| crystal | system | method | remark | result |
|---|---|---|---|---|
| reactant complex of the gas-phase reaction Al(CH3CH(CH3)O)(CH3)2 + Si(NH2)(OSiH3)3 → Al(CH3)2(NH2) + Si(OSiH3)3(OCH(CH3)2) | singlet; second reactant: a molecular model of an amino group on oxide; surface modeled: silicon oxynitride | ωB97X-D3(BJ) | - | Al–O distance (bond broken in the reaction) 1.77 angstrom; Al–O Mayer BO (bond cleaved in the reaction) 0.84; Si–N distance (bond broken in the reaction) 1.77 angstrom; Si–N Mayer BO (bond cleaved in the reaction) 1.04; r(Al–N) for the bond made in the reaction 2.04 angstrom; Mayer bond order of the new Al–N bond made by the reaction 0.56 |
| first transition state in the aqueous cleavage of the Al-O bond of Al(OH)2(H2O)-OAl(OH)2(H2O) (a cluster model of Al2O3) by acetic acid | 3 further explicit waters, etchant at 1 mol/L, a path on which the metal first binds the new group; at this point: Al-O forms and H transfer | B3LYP-D4/C-PCM | - | internuclear distance of the scissile Al–O bond to the leaving group 1.741 angstrom; unsigned wavenumber of the imaginary mode 72 cm^-1; Al-O distance (forming bond) 2.559 angstrom; bond angle between the attacking and departing groups 83 ° |
| transition state of the gas-phase reaction Al(CH3CH(CH3)O)(CH3)2 + Si(OCH3)(OSiH3)3 → Al(OSi(OSiH3)3)(CH3)2 + CH3CH(CH3)OCH3 | singlet path; second reactant: a molecular model of a methoxy group; surface modeled: silica | ωB97X-D3(BJ) | - | breaking Al–O bond length 1.82 angstrom; Mayer bond index of the breaking Al···O bond 0.65; breaking C–O bond length 2.10 angstrom; Mayer bond index of the breaking C···O bond 0.30; Al-O distance (forming bond) 1.82 angstrom; Al–O Mayer bond order (forming bond) 0.67 |
| reactant complex of the gas-phase ligand exchange Al(CH3CH(CH3)O)(CH3)2 + AlH3 → AlH(CH3)2 + AlH2(CH3CH(CH3)O) | spin multiplicity 1 | ωB97X-D3(BJ) | - | Al–O distance (bond broken in the reaction) 1.70 angstrom; Al–O Mayer BO (bond cleaved in the reaction) 1.16; Al–H distance (bond broken in the reaction) 1.72 angstrom; Al–H Mayer BO (bond cleaved in the reaction) 0.49; r(Al–H) for the bond made in the reaction 1.74 angstrom; Mayer bond order of the new Al–H bond made by the reaction 0.43 |
| gaseous Al(OMe)3⁻ | doublet, anion of: trimethoxoaluminium | ωB97X-D3(BJ) | the ion is at best metastable | center–ligand internuclear distance R(Al–O) 1.760 angstrom; O–Al–O interatomic angle 109 ° |
| intermediate of the gas-phase ligand exchange Cu(hfac)(vtms) + AlH3 → CuH(vtms) + AlH2(hfac) | singlet, with both the old and the new bonds; hfac: hexafluoroacetylacetonate, vtms: vinyltrimethylsilane, SiC5H12 | ωB97X-D3(BJ) | - | r(Al–O) for the bond made in the reaction 1.77 angstrom; Mayer bond order of the new Al–O bond made by the reaction 0.77 |
| intermediate of the gas-phase ligand exchange Al(CH3CH(CH3)O)(CH3)2 + SiH2Cl2 → Al(CH3)2Cl + SiH2ClOCH(CH3)2 | singlet, both breaking and forming bonds present, off the reaction path | ωB97X-D3(BJ) | - | Al–O distance (bond broken in the reaction) 1.82 angstrom; Al–O Mayer BO (bond cleaved in the reaction) 0.65; Si–Cl distance (bond broken in the reaction) 2.21 angstrom; Si–Cl Mayer BO (bond cleaved in the reaction) 0.79; r(Al–Cl) for the bond made in the reaction 2.34 angstrom; Mayer bond order of the new Al–Cl bond made by the reaction 0.54 |
| second intermediate in the aqueous cleavage of the Al-O bond of [Al(OH)3-OSi(OH)3]⁻ (a cluster model of a silicate of Al) by H2O2 (keeping its O-O bond) | 3 further explicit waters, etchant at 1 mol/L, a path on which the metal first binds the new group; at this point: with the bond whole and a new group other than water on the metal | B3LYP-D4/C-PCM | - | internuclear distance of the scissile Al–O bond to the leaving group 2.092 angstrom |
| first transition state for Al–O bond cleavage in Al(OH)2(H2O)-OAl(OH)2(H2O) (Al2O3 cluster model) by NH3 in water | 3 further explicit waters, etchant at 1 mol/L, a path on which the metal first binds the new group; at this point: Al-N forms | B3LYP-D4/C-PCM | - | internuclear distance of the scissile Al–O bond to the leaving group 1.813 angstrom; unsigned wavenumber of the imaginary mode 160 cm^-1; Al-N distance (forming bond) 2.844 angstrom; bond angle between the attacking and departing groups 71 ° |
| gas-phase reaction Al(CH3CH(CH3)O)(CH3)2 + cyclo[NHSiH2NHSiH2] → Al(cyclo[NSiH2NHSiH2])(CH3)2 + CH3CH(CH3)OH | second reactant: a molecular model of a silazane ring of two Si; surface modeled: silicon nitride | ωB97X-D3(BJ) | - | distance between the Al and O atoms of the reacting bond in the first reactant 1.70 angstrom; first-reactant Mayer bond order for the Al–O bond that undergoes reaction 1.14; q_Hirshfeld(Al) in the first reactant 0.61 e |
| reactant complex of the gas-phase ligand exchange Pt(acac)2 + AlCl3 → Pt(acac)Cl + Al(acac)Cl2 | singlet; acac: acetylacetonate | ωB97X-D3(BJ) | - | r(Al–O) for the bond made in the reaction 1.88 angstrom; Mayer bond order of the new Al–O bond made by the reaction 0.60 |
| the reactant complex of the gas-phase reaction Al(CH3CH(CH3)O)(CH3)2 + Si(NH2)4 → Al(CH3)2(NH2) + Si(NH2)3(OCH(CH3)2) | singlet; second reactant: a molecular model of an amino group; surface modeled: silicon nitride | ωB97X-D3(BJ) | - | Al–O distance (bond broken in the reaction) 1.75 angstrom; Al–O Mayer BO (bond cleaved in the reaction) 0.93; Si–N distance (bond broken in the reaction) 1.80 angstrom; Si–N Mayer BO (bond cleaved in the reaction) 0.92; r(Al–N) for the bond made in the reaction 2.05 angstrom; Mayer bond order of the new Al–N bond made by the reaction 0.55 |
| the first transition state in the aqueous cleavage of the Al-O bond of Al(OH)2(H2O)-OSi(OH)3 (a cluster model of a silicate of Al) by HF with H3O⁺ | 3 further explicit waters, etchant at 1 mol/L, its parts already together, a path on which the metal first binds the new group; at this point: Al-F forms and H transfer | B3LYP-D4/C-PCM | - | internuclear distance of the scissile Al–O bond to the leaving group 1.721 angstrom; unsigned wavenumber of the imaginary mode 79 cm^-1; Al-F distance (forming bond) 2.506 angstrom; bond angle between the attacking and departing groups 83 ° |
| product complex of the gas-phase reaction Al(CH3CH(CH3)O)(CH3)2 + Si(OOH)(OSiH3)3 → Al(OOSi(OSiH3)3)(CH3)2 + CH3CH(CH3)OH | singlet; second reactant: a molecular model of a hydroperoxide; surface modeled: silica | ωB97X-D3(BJ) | - | Al–O distance (bond broken in the reaction) 1.96 angstrom; Al–O Mayer BO (bond cleaved in the reaction) 0.54; H–O distance (bond broken in the reaction) 2.46 angstrom; H–O Mayer BO (bond cleaved in the reaction) 0.00; r(Al–O) for the bond made in the reaction 1.82 angstrom; Mayer bond order of the new Al–O bond made by the reaction 0.76 |
| product complex of the gas-phase ligand exchange Ir(acac)(CO)2 + AlI3 → IrI(CO)2 + Al(acac)I2 | singlet; acac: acetylacetonate | ωB97X-D3(BJ) | - | r(Al–O) for the bond made in the reaction 1.78 angstrom; Mayer bond order of the new Al–O bond made by the reaction 1.73 |
| product complex of the vapor-phase ligand redistribution Ta(CH3O)5 + AlH3 → TaH(CH3O)4 + AlH2(CH3O) | spin multiplicity 1 | ωB97X-D3(BJ) | - | r(Al–O) for the bond made in the reaction 1.83 angstrom; Mayer bond order of the new Al–O bond made by the reaction 0.67 |
| first transition state in the aqueous cleavage of the Al-O bond of Al(OH)2(H2O)-OSi(OH)3 (a cluster model of a silicate of Al) by NH2OH (by its O) | 3 further explicit waters, etchant at 1 mol/L, a path on which the metal first binds the new group; at this point: Al-O forms | B3LYP-D4/C-PCM | - | internuclear distance of the scissile Al–O bond to the leaving group 1.743 angstrom; unsigned wavenumber of the imaginary mode 108 cm^-1; Al-O distance (forming bond) 2.795 angstrom; bond angle between the attacking and departing groups 83 ° |
| aqueous [Al(H2O)5-OH2]³⁺ | reactant, before attack at the bond written as a dash | B3LYP-D4/C-PCM | continuum solvation is poor at so high a charge | internuclear distance of the scissile Al–O bond to the leaving group 1.903 angstrom |
| product complex of the gas-phase reaction Al(CH3CH(CH3)O)(CH3)2 + HOSiH2OSiH2OH → Al(OSiH2OSiH2OH)(CH3)2 + CH3CH(CH3)OH | singlet; path: proton relay through the neighboring OH; second reactant: a molecular model of a pair of neighbouring silanols; surface modeled: silica | ωB97X-D3(BJ) | - | r(Al–O) for the bond made in the reaction 1.75 angstrom; Mayer bond order of the new Al–O bond made by the reaction 0.95; H–O distance for the shorter bond formed in the reaction 0.97 angstrom; Mayer BO of the shorter H-O bond created by the reaction 0.91; internuclear distance R(H–O) for the longer bond formed on going from reactants to products 0.99 angstrom; bond order from Mayer analysis of the longer H–O bond formed on going from reactants to products 0.87 |
| the gas-phase reaction Al(CH3CH(CH3)O)(CH3)2 + cyclo[OSiH2OSiH2OSiH2OSiH2] → Al(OSiH2OSiH2OSiH2OSiH2OCH(CH3)2)(CH3)2 | second reactant: a molecular model of a siloxane ring of four Si; surface modeled: silica | ωB97X-D3(BJ) | - | distance between the Al and O atoms of the reacting bond in the first reactant 1.70 angstrom; first-reactant Mayer bond order for the Al–O bond that undergoes reaction 1.14; q_Hirshfeld(Al) in the first reactant 0.61 e; length of the reacting Si–O bond in the second reactant 1.63 angstrom; Mayer bond order (MBO) of the reactive Si–O bond in the second reactant 1.12; second reactant's Hirshfeld charge on the reaction-site silicon atom 0.5 e |
| gaseous AlH2(acac) | acac: acetylacetonate | PBE0-D3(BJ) | - | d(Al-O), central atom to ligand 1.836 angstrom; d(Al-H), central atom to ligand 1.586 angstrom; partial charge on the central Al from intrinsic atomic orbitals 0.94 e; atoms-in-molecules (AIM) charge of the central Al 2.38 e |
| the transition state of the gas-phase reaction Al(CH3CH(CH3)O)(CH3)2 + Si(NH2)4 → Al(CH3)2(NH2) + Si(NH2)3(OCH(CH3)2) | singlet path, step 1 of 2; second reactant: a molecular model of an amino group; surface modeled: silicon nitride | ωB97X-D3(BJ) | - | Al–O distance (bond broken in the reaction) 1.84 angstrom; Al–O Mayer BO (bond cleaved in the reaction) 0.64; Si–N distance (bond broken in the reaction) 1.94 angstrom; Si–N Mayer BO (bond cleaved in the reaction) 0.79; r(Al–N) for the bond made in the reaction 1.92 angstrom; Mayer bond order of the new Al–N bond made by the reaction 0.70 |
| transition state of the gas-phase ligand exchange Cu(acac)2 + AlH3 → CuH(acac) + AlH2(acac) | doublet path, step 1 of 2; acac: acetylacetonate | ωB97X-D3(BJ) | - | r(Al–O) for the bond made in the reaction 1.88 angstrom; Mayer bond order of the new Al–O bond made by the reaction 0.54 |
| gaseous Al(OAc)3 | name: tris(acetato)aluminium | ωB97X-D3(BJ) | - | center–ligand internuclear distance R(Al–O) 1.923 angstrom; θ_min(O–Al–O) 68 °; maximum O–Al–O valence angle 161 ° |
| the gas-phase protolysis Al(N(CH3)2)3 + CH3OH → Al(N(CH3)2)2(CH3O) + HN(CH3)2 | - | ωB97X-D3(BJ) | - | Al-O distance (new bond, first product) 1.70 angstrom; Mayer bond order of the first product's new aluminum–oxygen bond 1.13; q_Hirshfeld(Al) in product 1 0.62 e; r(H–N) for the bond formed in the second product 1.01 angstrom; MBO of the newly formed H–N bond in product 2 0.98 |
| reactant complex of the gas-phase reaction Al(CH3CH(CH3)O)(CH3)2 + cyclo[OSiH2OSiH2] → Al(OSiH2OSiH2OCH(CH3)2)(CH3)2 | singlet; second reactant: a molecular model of a siloxane ring of two Si; surface modeled: silica | ωB97X-D3(BJ) | - | Al–O distance (bond broken in the reaction) 1.87 angstrom; Al–O Mayer BO (bond cleaved in the reaction) 0.56; Si–O distance (bond broken in the reaction) 1.68 angstrom; Si–O Mayer BO (bond cleaved in the reaction) 1.09; r(Al–O) for the bond made in the reaction 3.58 angstrom; Mayer bond order of the new Al–O bond made by the reaction 0.02 |
| third transition state in the aqueous cleavage of the Al-O bond of Al(OH)2(H2O)-OSi(OH)3 (a cluster model of a silicate of Al) by two HF | 3 further explicit waters, etchant at 1 mol/L, its parts already together, a path on which the metal first binds the new group; at this point: 2 H transfers | B3LYP-D4/C-PCM | - | internuclear distance of the scissile Al–O bond to the leaving group 1.953 angstrom; unsigned wavenumber of the imaginary mode 960 cm^-1 |
| intermediate of the gas-phase reaction Al(CH3CH(CH3)O)(CH3)2 + HOSiH2OSiH2OH → Al(OSiH2OSiH2OH)(CH3CH(CH3)O)(CH3) + CH4 | singlet, whose only reacting bonds are the old H-O and the new Al-O and the new H-C; path: direct proton transfer from the second OH; second reactant: a molecular model of a pair of neighbouring silanols; surface modeled: silica | ωB97X-D3(BJ) | - | r(Al–O) for the bond made in the reaction 2.01 angstrom; Mayer bond order of the new Al–O bond made by the reaction 0.50; r(H–C) for the bond made in the reaction 1.10 angstrom; Mayer bond order of the new H–C bond made by the reaction 0.98; r(H–O) for the bond made in the reaction 3.34 angstrom; Mayer bond order of the new H–O bond made by the reaction 0.00 |
| gas-phase formation of Al(C2H5)2(CH3O) and C2H6 from Al(C2H5)3 and CH3OH by protonolysis | - | ωB97X-D3(BJ) | - | Al-O distance (new bond, first product) 1.70 angstrom; Mayer bond order of the first product's new aluminum–oxygen bond 1.13; q_Hirshfeld(Al) in product 1 0.60 e; r(H–C) for the bond formed in the second product 1.10 angstrom; MBO of the newly formed H–C bond in product 2 0.98 |
| the product complex of the gas-phase reaction Al(CH3CH(CH3)O)(CH3)2 + Si(OH)(NH2)3 → Al(OSi(NH2)3)(CH3)2 + CH3CH(CH3)OH | singlet; second reactant: a molecular model of a silanol on nitride; surface modeled: silicon nitride | ωB97X-D3(BJ) | - | Al–O distance (bond broken in the reaction) 1.94 angstrom; Al–O Mayer BO (bond cleaved in the reaction) 0.52; H–O distance (bond broken in the reaction) 2.59 angstrom; H–O Mayer BO (bond cleaved in the reaction) 0.00; r(Al–O) for the bond made in the reaction 1.76 angstrom; Mayer bond order of the new Al–O bond made by the reaction 0.93 |
| transition state of the gas-phase ligand exchange Ir(acac)(CO)2 + Al(C2H5)3 → Ir(C2H5)(CO)2 + Al(C2H5)2(acac) | singlet path; acac: acetylacetonate | ωB97X-D3(BJ) | - | Al-O distance (forming bond) 1.88 angstrom; Al–O Mayer bond order (forming bond) 0.50 |
| the second transition state in the aqueous cleavage of the Al-O bond of AlF2(H2O)-OAl(OH)2(H2O) (a cluster model of Al2O3) by H3PO4 | 3 further explicit waters, etchant at 1 mol/L, a path on which the metal first binds the new group; at this point: Al-O breaks | B3LYP-D4/C-PCM | - | internuclear distance of the scissile Al–O bond to the leaving group 2.609 angstrom; unsigned wavenumber of the imaginary mode 138 cm^-1 |